Simulation summary

gaseous GaFCl2, name: dichlorofluorogallium by binary-encounter-Bethe (BEB) theory on G0W0 levels//ωB97X-D3(BJ) (remark: not checked against measurements) -> total electron impact ionisation cross-section at 15 eV 0.777 Å², total electron impact ionisation cross-section at 20 eV 3.00 Å², total electron impact ionisation cross-section at 30 eV 6.09 Å², total electron impact ionisation cross-section at 50 eV 8.86 Å², total electron impact ionisation cross-section at 70 eV 9.65 Å², total electron impact ionisation cross-section at 100 eV 9.67 Å²